{"formula": "m-hafnium oxide", "case": "rhodium-on-hafnium substitution, charge +2, spin 3/2, about C1 symmetry, nucleus: O with 1 Rh at 1.90 Å and 2 Hf at 2.11 to 2.17 Å, 1.9 Å from the atom with the most spin", "xc": "r²SCAN on HSE06 geometries", "remark": "a lower, rearranged state exists", "¹⁷O nuclear quadrupole coupling e²Qq/h [MHz]": -5.81, "∫(ρ↑ − ρ↓) dV over the atom's Voronoi cell [electrons]": 0.157}
{"formula": "corundum (alumina)", "case": "interstitial tantalum atom, charge 0, spin 1/2, about C1 symmetry, nucleus: O with 3 Al at 1.83 to 1.93 Å and 1 Ta at 2.16 Å, 2.16 Å from the atom with the most spin", "xc": "r²SCAN on HSE06 geometries", "¹⁷O nuclear quadrupole coupling e²Qq/h [MHz]": -1.76, "∫(ρ↑ − ρ↓) dV over the atom's Voronoi cell [electrons]": 0.051}